AgTi₃Se₆ (space group R3̄) / r²SCAN / V/N: 22 Å³ per atom
As16S17 (space group P1), wavelength: 355, thickness: 2000, diameter: 50, bias: 3, gap: HSE06, bands: semilocal / HSE06, with r²SCAN's spin-orbit correction / calculated bandgap of the photodiode absorber: 2.32 eV